Computed values

a-Al₂O₃/a-SiO₂ interface with a nearby oxygen vacancy, d_int = 2.6 Å (in a-Al₂O₃, from interface #1); HSE06 (remark: one site in one model; one charge is only metastable; the glass itself may hold the carrier; this method missed its lab check); Fermi level above the amorphous Al₂O₃ VBM at which charge states 0 and -1 have equal formation energy 5.98 eV; Fermi level above the amorphous Al₂O₃ VBM at which charge states 0 and -2 have equal formation energy 5.45 eV